hydrogenated amorphous silicon carbide (SiC:H) with 42% H (modelled as Si40C44H60), one CH4 molecule, at one cell's bottleneck, centred 1.1 Å from the nearest atom of the undisturbed glass, closest contact H to H 1.73 Å, at the transition state by r2SCAN+rVV10 (remark: the glass is a bond-switching model) -> overall charge on the molecule by Bader partitioning -0.01 e, longest intramolecular bond length 1.090 Å, max. atomic displ. (host atoms) 1.69 Å, strain energy of the glass network 1.53 eV
a-C:H network whose H atomic fraction is 36% (represented by C96H54), one NO molecule, at the TS in the bottleneck ring (17 C) of one supercell, centered 1.46 Å from the nearest atom of the undistorted network, nearest contact 1.98 Å (N–H) by r2SCAN+rVV10 (remark: the glass is a bond-switching model; the search can miss sites where the gas takes an electron or reacts; a lower path may be missing) -> overall charge on the molecule by Bader partitioning -0.20 e, molecular spin population as a fraction of that of the isolated molecule 0.92, guest molecule bond length 1.181 Å, max. atomic displ. (host atoms) 0.63 Å, strain energy of the glass network 0.64 eV
amorphous silicon oxyfluoride (SiOF) whose F atomic fraction is 7% (represented by Si36F8O68), one H2O molecule, transition state at a single cell's bottleneck: centre to nearest atom of the empty glass 1.96 Å, ring composition 11 Si and 11 O, shortest guest–glass separation H···O 2.30 Å by r2SCAN+rVV10 (remark: the glass is a bond-switching model) -> overall charge on the molecule by Bader partitioning 0.01 e, longest intramolecular bond length 0.968 Å, max. atomic displ. (host atoms) 0.74 Å, strain energy of the glass network 0.33 eV
amorphous phase of Ta2O5, one N2 molecule, at the transition state in the bottleneck of one simulation cell, centered 2.17 Å from the nearest atom of the unperturbed glass, shortest contact N···O 2.43 Å by r2SCAN+rVV10 (remark: a learned potential made the glass; what the saddle joins is unconfirmed; the top is approximate, as no saddle converged) -> overall charge on the molecule by Bader partitioning -0.06 e, guest molecule bond length 1.111 Å, max. atomic displ. (host atoms) 1.79 Å, strain energy of the glass network 1.84 eV
densified amorphous SiO2, one CO2 molecule, at one cell's lowest site, centred 3.02 Å from the nearest atom of the undisturbed glass, closest contact O to O 2.68 Å, at rest by r2SCAN+rVV10 (remark: the glass is a bond-switching model) -> overall charge on the molecule by Bader partitioning -0.02 e, longest intramolecular bond length 1.168 Å, max. atomic displ. (host atoms) 0.29 Å, strain energy of the glass network 0.09 eV
organosilicate glass (SiCOH) with two methyl groups to three Si (modelled as Si27C18O45H54), one HCl molecule, at one cell's bottleneck, centred 1.96 Å from the nearest atom of the undisturbed glass, closest contact H to O 1.91 Å, at the transition state by r2SCAN+rVV10 (remark: the glass is a bond-switching model; a lower path may be missing) -> overall charge on the molecule by Bader partitioning -0.02 e, guest molecule bond length 1.297 Å, max. atomic displ. (host atoms) 0.82 Å, strain energy of the glass network 0.17 eV
hydrogenated amorphous silicon carbon nitride (SiCN:H) with 21 at.% H (model composition Si46N32C26H28), one H2 molecule, saddle-point configuration at the bottleneck of a single glass model, ring made of 6 Si, 4 C and 2 N, centered 1.34 Å from the nearest atom of the undeformed glass, closest gas–glass pair H–H at 1.66 Å by r2SCAN+rVV10 (remark: the glass is a bond-switching model; for the intact gas, which may also react with the glass) -> overall charge on the molecule by Bader partitioning -0.05 e, guest molecule bond length 0.741 Å, max. atomic displ. (host atoms) 0.57 Å, strain energy of the glass network 0.48 eV
amorphous SiO2 containing one OH for every six silicon atoms (simulated as Si36O75H6), one CO2 molecule, energetically preferred site in one glass model, centered 2.92 Å from the nearest atom of the unperturbed network, closest approach O–H at 2.23 Å, guest at rest by r2SCAN+rVV10 (remark: the glass is a bond-switching model) -> overall charge on the molecule by Bader partitioning -0.01 e, longest intramolecular bond length 1.170 Å, max. atomic displ. (host atoms) 0.39 Å, strain energy of the glass network 0.03 eV